DySmMn8C2 (space group P6/mmm) was studied in PBE, where its lattice constant a equals 5.173 Å and its cell parameter along the c axis equals 6.811 Å. Within PET-MAD-S 1.6 (machine-learned potential), NbTaZr2Si4 (space group Pmmm) is found to have a volume per atom of 17.0 Å^3/atom. Experiment gives unstrained C (diamond, Fd-3m) a band gap of 5.5 eV (bulk). C (space group Fd-3m) (+1% biaxial strain in the (111) plane, other dimensions held) was studied in non-SCC DFTB (tight binding), where its calculated energy band gap equals 7.49 eV. Within PBEsol, MnCoPdNi (space group Pmm2) is found to have an electronic DOS in a window of about ±0.2 eV centered on the Fermi energy of 0.862 states/eV per atom, a mean magnitude of the group velocity on the Fermi surface of 2.622 10⁵ m/s, a spin polarization around the Fermi energy of -40.20 % and a maximum atom-resolved spin moment of 3.323 Bohr magnetons.